DFT results

At the PET-OMat-S+D3(BJ) (machine-learned potential) level, moissanite-6H (SiC) (-1% equibiaxial strain in (0001)) shows an energy relative to the unstrained structure of 3.974 meV/atom and a mean in-plane stress (negative in compression) of -6.309 GPa.